| Formula | Case | Functional | Remark | Result |
|---|---|---|---|---|
| Ru(0001) with 6.0 Cl per nm² on its terrace | etch step *RuOCl2 + *Cl → RuOCl3(g) (the Ru is an adatom, and takes Cl from the terrace), 1.01 nm² cell | r²SCAN+rVV10 | a structure isn't fully relaxed | Ru-Cl distance at the transition state (a bond that the reaction forms) 2.75 Å; Ru-Cl distance at the transition state (a bond that the reaction breaks, shorter of two) 2.34 Å; Ru-Cl distance at the transition state (a bond that the reaction breaks, longer of two) 3.00 Å; lower bound on the transition state's imaginary frequency 75 cm-1 |
| PtSe2/Ga2S3 heterobilayer with polar α-In2Se3-type Ga2S3 | 1×1 on 1×1, polar layer lattice-matched by strain and polarized toward PtSe2, contact on its tetrahedral side | HSE06-D3(BJ) on r²SCAN+rVV10 geometries | not checked against measurements | electrostatic potential step (vacuum above minus below) 1.437 V |